Simulation summary

low-density a-InGaZnO₄ model with ρ = 5.24 g·cm⁻³, Zn atom (bonded to 4 O; 2.77 Å from the defect) at interstitial H (charge -1; as a hydroxyl; nearest metals In at 2.5 Å, In at 2.7 Å, Zn at 2.8 Å, In at 2.8 Å and In at 3.1 Å) / HSE06 on r²SCAN geometries (remark: such values missed their lab check; a learned potential made the glass; metals trap two of the electrons, and in HSE06 such forms are almost never as stable as charge +1; includes a lasting rearrangement of the glass; the sign means little, as η is near 1) / quadrupole coupling C_Q of ⁶⁷Zn: -27.1 MHz